Simulation summary

Compound & Space group & Method & Volumetric swelling on lithium uptake [%] & Average open-circuit voltage (OCV) for Li insertion [V] & Mean binding energy of lithium atoms in the host's interstices [eV] & Energy above competing phases after full Li insertion [meV per atom] \\
\hline
orthorhombic PbGa$_{4}$O$_{7}$ & #31 & r²SCAN & 8.1 & 1.46 & 1.46 & 135 \\